{"compound": "Ti4VPd", "space_group": "C2/m", "method": "r2SCAN", "elastic constant (C46) [GPa]": 2.0}
{"compound": "Y3Ga2Ge2", "space_group": "C2/m", "method": "r2SCAN", "elastic constant (C11) [GPa]": 171, "elastic constant (C12) [GPa]": 45.9, "elastic constant (C13) [GPa]": 29.8, "elastic constant (C22) [GPa]": 147, "elastic constant (C23) [GPa]": 56.5, "elastic constant (C33) [GPa]": 157}
{"compound": "Cu3Ti(PO4)4", "space_group": "Pm", "method": "r2SCAN", "elastic constant (C11) [GPa]": 56.5, "elastic constant (C12) [GPa]": -6.4, "elastic constant (C13) [GPa]": 24.7, "elastic constant (C22) [GPa]": 272, "elastic constant (C23) [GPa]": 1.6, "elastic constant (C33) [GPa]": 105}
{"compound": "Y3IrAu2", "space_group": "P4/mmm", "method": "r2SCAN", "elastic constant (C11) [GPa]": 140, "elastic constant (C12) [GPa]": 98.8, "elastic constant (C13) [GPa]": 83.1, "elastic constant (C33) [GPa]": 147, "elastic constant (C44) [GPa]": 39.2, "elastic constant (C66) [GPa]": 37.8}
{"compound": "Y2Co2Ge2C", "space_group": "C2/m", "method": "r2SCAN", "elastic constant (C44) [GPa]": 100, "elastic constant (C55) [GPa]": 60.0, "elastic constant (C66) [GPa]": 65.7, "elastic constant (C15) [GPa]": 4.3, "elastic constant (C25) [GPa]": 10.2, "elastic constant (C35) [GPa]": -23.6}
{"compound": "CoNi2", "space_group": "Immm", "method": "r2SCAN", "elastic constant (C11) [GPa]": 441, "elastic constant (C12) [GPa]": 166, "elastic constant (C13) [GPa]": 75.2, "elastic constant (C22) [GPa]": 317, "elastic constant (C23) [GPa]": 174, "elastic constant (C33) [GPa]": 420}
{"compound": "Bi4Te3Se3", "space_group": "R3m", "method": "r²SCAN+rVV10", "elastic constant (C11) [GPa]": 78.3, "elastic constant (C12) [GPa]": 20.9, "elastic constant (C13) [GPa]": 18.6, "elastic constant (C33) [GPa]": 33.7, "elastic constant (C44) [GPa]": 17.6, "elastic constant (C14) [GPa]": 9.1}
{"compound": "Ti2MoIn", "space_group": "P4/mmm", "method": "r2SCAN", "elastic constant (C11) [GPa]": 239, "elastic constant (C12) [GPa]": 99.5, "elastic constant (C13) [GPa]": 95.7, "elastic constant (C33) [GPa]": 182, "elastic constant (C44) [GPa]": 60.6, "elastic constant (C66) [GPa]": 68.2}
{"compound": "SrPd2Al3", "space_group": "Cmcm", "method": "r2SCAN", "elastic constant (C11) [GPa]": 106, "elastic constant (C12) [GPa]": 76.2, "elastic constant (C13) [GPa]": 43.9, "elastic constant (C22) [GPa]": 153, "elastic constant (C23) [GPa]": 63.5, "elastic constant (C33) [GPa]": 195}
{"compound": "Tl2Cu3(SeO3)6", "space_group": "P-1", "method": "r2SCAN", "elastic constant (C44) [GPa]": 11.9, "elastic constant (C55) [GPa]": 20.3, "elastic constant (C66) [GPa]": 31.7, "elastic constant (C14) [GPa]": 0.9, "elastic constant (C15) [GPa]": -1.4, "elastic constant (C16) [GPa]": 8.4}
{"compound": "NdNiGa2", "space_group": "Cmmm", "method": "r2SCAN", "elastic constant (C44) [GPa]": 55.0, "elastic constant (C55) [GPa]": 38.4, "elastic constant (C66) [GPa]": 64.4}
{"compound": "vanadium monoarsenide", "space_group": "Cmcm", "method": "r2SCAN", "elastic constant (C44) [GPa]": 137, "elastic constant (C55) [GPa]": 132, "elastic constant (C66) [GPa]": 59.1}